Calculated properties

r2SCAN-D4/SMD//B3LYP-D4 gives the aqueous oxidation of the Si-Si bond of SiHF-Si on an edge of a ten-atom cage cut from silicon and capped with H, as on a (100) face (a cluster model of silicon) by peracetic acid (stepwise oxidative pathway, 1 M etchant, 3 added explicit waters) (remark: this method missed its lab check; the change with temperature is unreliable; a structure keeps a stray imaginary mode) a log10 of the Eyring rate per bond in s⁻¹ (80 °C, 1 mol/L of etchant) of 7.2.

DLPNO-CCSD(T)/CBS//B3LYP-D4 plus ωB97M-V/SMD solvation predicts that the oxidative reaction of HOCl with the Si–H bond of the silicon model cluster SiH(SiH3)2–H in aqueous medium (3 additional explicit water molecules, 1 M etchant, single-step oxidation) (remark: this method missed its lab check; the change with temperature is unreliable; B3LYP-D4 and ωB97M-V disagree, so the saddle may be misplaced) has a log10 of the Eyring rate per bond in s⁻¹ (80 °C, 1 mol/L of etchant) of -8.0.

r2SCAN-D4/SMD//B3LYP-D4 predicts that SiH(SiH3)2-H + H2O (aqueous Si–H cleavage, HF-assisted, Si cluster model) (explicit solvation by 3 further H2O, 1 mol dm⁻³ etchant, by an associative mechanism) (remark: this method missed its lab check; the change with temperature is unreliable) has a log10 of the Eyring rate per bond in s⁻¹ (80 °C, 1 mol/L of etchant) of -7.4.

r2SCAN-D4/SMD//B3LYP-D4 predicts that the aqueous cleavage of the Si-Si bond of Si(SiH3)2(OH)-SiH3 (a cluster model of silicon) by HF2⁻ (no further explicit waters, etchant at 1 mol/L, associative path) (remark: this method missed its lab check; the change with temperature is unreliable; with so few waters the separated reactants lie too high, so the etchant seems too reactive) has a log10 of the Eyring rate per bond in s⁻¹ (80 °C, 1 mol/L of etchant) of 2.5.